Simulation summary

At the r²SCAN shifted to the HSE06 gap level, orthorhombic Cs$_{2}$SrN$_{12}$ (space group Cmcm) shows a refractive index in the long-wavelength limit of 1.79, an optical permittivity ε$_{opt}$ of 3.20, a RI at 589 nm of 1.83, a birefringence in the long-wavelength limit of 0.396, a birefringence (λ = 589 nm) of 0.434 and an Abbe number (ν$_{d}$) of 27.

According to r²SCAN shifted to the HSE06 gap, trigonal RhHgLiF$_{6}$ (space group P$\bar{3}$1c) has a refractive index in the long-wavelength limit of 1.73, an optical permittivity ε$_{opt}$ of 3.00, a RI at 589 nm of 1.78, a birefringence in the long-wavelength limit of 0.007, a birefringence (λ = 589 nm) of 0.013 and an Abbe number (ν$_{d}$) of 20.

At the r²SCAN shifted to the HSE06 gap level, trigonal Zn$_{2}$PbCs$_{3}$F$_{9}$ (space group P$\bar{3}$m1) shows a refractive index in the long-wavelength limit of 1.65, an optical permittivity ε$_{opt}$ of 2.71, a RI at 589 nm of 1.66, a birefringence in the long-wavelength limit of 0.002, a birefringence (λ = 589 nm) of 0.002 and an Abbe number (ν$_{d}$) of 51.

According to r²SCAN+rVV10 shifted to the HSE06 gap, CsAgHBr3 (space group C2/m) has a refractive index in the long-wavelength limit of 1.81, an optical permittivity ε$_{opt}$ of 3.28, a RI at 589 nm of 1.86, a birefringence in the long-wavelength limit of 0.065, a birefringence (λ = 589 nm) of 0.060 and an Abbe number (ν$_{d}$) of 23.

At the r²SCAN+rVV10 shifted to the HSE06 gap level, triclinic C$_{20}$H$_{16}$MnN$_{6}$O$_{10}$ (space group P$\bar{1}$) shows a refractive index in the long-wavelength limit of 1.76, an optical permittivity ε$_{opt}$ of 3.11, a RI at 589 nm of 1.80, a birefringence in the long-wavelength limit of 0.424, a birefringence (λ = 589 nm) of 0.469 and an Abbe number (ν$_{d}$) of 27.

At the r²SCAN+U shifted to the HSE06 gap level, GaUCl5 (space group C2/c) shows a refractive index in the long-wavelength limit of 1.81, an optical permittivity ε$_{opt}$ of 3.28, a RI at 589 nm of 1.86, a birefringence in the long-wavelength limit of 0.102, a birefringence (λ = 589 nm) of 0.120 and an Abbe number (ν$_{d}$) of 19.

At the r²SCAN+rVV10 shifted to the HSE06 gap level, monoclinic NpPbNa$_{2}$Br$_{8}$ (space group P2/m) shows a refractive index in the long-wavelength limit of 1.95, an optical permittivity ε$_{opt}$ of 3.79, a RI at 589 nm of 2.03, a birefringence in the long-wavelength limit of 0.098, a birefringence (λ = 589 nm) of 0.061 and a direct absorption onset at α = 1 μm⁻¹ of 1.79 eV.

At the r²SCAN+rVV10 shifted to the HSE06 gap level, P2Se3 (space group P21/c) shows a refractive index in the long-wavelength limit of 2.80, an optical permittivity ε$_{opt}$ of 7.84, a RI at 589 nm of 3.09, a birefringence in the long-wavelength limit of 0.412, a birefringence (λ = 589 nm) of 0.504 and a direct absorption onset at α = 1 μm⁻¹ of 2.66 eV.